Computed values

| crystal | system | theory | remark | guest harm. vib. freq. (highest, glass fixed) [cm^-1] | 2nd largest harmonic wavenumber of the guest species with the host immobilized [cm^-1] |
|---|---|---|---|---|---|
| organosilicate glass (SiCOH) with one methyl group to each Si (modelled as Si22C22O33H66) | one Xe atom, at one cell's bottleneck, centred 0.87 Å from the nearest atom of the undisturbed glass, closest contact Xe to H 2.90 Å, at the transition state | r²SCAN+rVV10 | the glass is a bond-switching model; a lower path may be missing | 80 | 70 |